Calculated properties

Formula, System, Method, Remark, Switching barrier [meV per formula unit]
"wz-Al0.75Sc0.25N with O impurities on 6.25% of anion lattice sites, compensated by vacancies on 2.08% of cation lattice sites", "(0001)-oriented film at -3% biaxial strain, single Al35Sc12N45O3 special quasirandom structure, lowest unconstrained polarization-switching path found for 48 formula units", r2SCAN meta-GGA, not checked against measurements, 76.0